First-principles data

α-Al2O3 (space group R-3c, no. 167), H-F pair (H_i–F_O), charge state 0 / r²SCAN (remark: such values missed their lab check, which had only other elements) / initial-state ΔBE(Al 2p) vs. defect-free crystal (single atom at r = 1.7 Å from defect center): 0.28 eV / initial-state ΔBE(Al 2p) vs. defect-free crystal (single atom at r = 2.0 Å from defect center): 0.17 eV / initial-state ΔBE(Al 2p) vs. defect-free crystal (single atom at r = 2.1 Å from defect center): 0.09 eV / initial-state ΔBE(Al 2p) vs. defect-free crystal (single atom at r = 2.2 Å from defect center): 0.41 eV / initial-state ΔBE(Al 2p) vs. defect-free crystal (single atom at r = 3.3 Å from defect center): 0.11 eV / initial-state ΔBE(Al 2p) vs. defect-free crystal (single atom at r = 4.3 Å from defect center): 0.20 eV